Calculated properties

crystal	space group	system	method	remark	result
Ni3Si	Pm-3m	Ir migration by the interstitial mechanism	optB86b-vdW on r²SCAN geometries	not checked against measurements	migration barrier within the (100) plane 1.20 eV; 3D migration barrier 1.33 eV; formation energy of the highest transition state for Ir migration, referenced to bulk Ir 4.85 eV
ZrSi2	Cmcm	vacancy-mediated migration of titanium, substitutional on the Zr site, bound to V_Zr, lattice parameters c < a < b	r2SCAN	not checked against measurements; activation energies built on it missed their lab check	migration barrier within the (010) plane 4.96 eV; Em (3D), upper bound 5.74 eV; peak energy of the highest impurity–vacancy exchange step, measured from the most strongly bound impurity–vacancy pair 4.96 eV